Simulation summary

* Tl₂UI₄Br₂ (space group C2/m): r2SCAN+U shifted to the HSE06 gap refractive index in the long-wavelength limit 2.08, ε_inf 4.31, RI at 589 nm 2.18, long-wavelength refractive-index anisotropy 0.039, birefringence at 589 nm 0.050, direct absorption onset at α = 1 μm⁻¹ 2.67 eV
* MnNi2 (space group Cmcm): DFT (r2SCAN) plasma energy ħω_p 5.45 eV, root-mean-square Fermi velocity 4.92 ×10⁵ m/s, product of resistivity and mean free path 9.82 ×10⁻¹⁶ Ω m², min. plasma freq. 5.07 eV, ħω_p (max) 6.02 eV, electrical resistivity times electron mean free path (ρ·λ) for transport along the best axis 7.17 ×10⁻¹⁶ Ω m²
* C4H10BClN2O (space group P-1): r2SCAN+rVV10 hole effective mass at 17° from the normal to the bc plane 18 m0, effective mass of holes at an angle of 9° to [111] 39 m0
* TlAgRhF6 (space group P312): hybrid DFT (HSE06) magnitude of the largest Rh magnetic moment within atomic spheres 0.60 μB
* Sc₃RhPt₂Ga₃ (space group P6̄2m): DFT (r2SCAN) imaginary part of the dielectric constant due to interband transitions at 0.5 eV 51, imaginary part of the dielectric constant due to interband transitions at 0.75 eV 42, imaginary part of the dielectric constant due to interband transitions at 1 eV 26, imaginary part of the dielectric constant due to interband transitions at 1.25 eV 27, imaginary part of the dielectric constant due to interband transitions at 1.5 eV 19, imaginary part of the dielectric constant due to interband transitions at 2 eV 18
* Nb₁₂Ga₃Ge (space group Pmmm): DFT (r2SCAN) atomic volume 17.1 Å3/atom
* Ti₆AuAs₂ (space group P6̄2m): DFT (r2SCAN) occupation n_4p per As atom 3.9, As 4p-band center vs. EF (occupied states) -4.12 eV
* Sc₅ZrIr₆ (space group Immm): DFT (r2SCAN) atomic volume 16.9 Å3/atom